At the r2SCAN meta-GGA level, a neutral N vacancy (site 1 of 3) in In2GaN3 in P-4m2 (48-atom cell, from the pure elements) shows a ΔE_f of 2.3 eV. At the r2SCAN meta-GGA level, a neutral Ga antisite on the La site in La2Au4Ga3Sb in P-4m2 (relative to the pure elements, supercell of 30 atoms) shows a ΔE_f of 3.9 eV.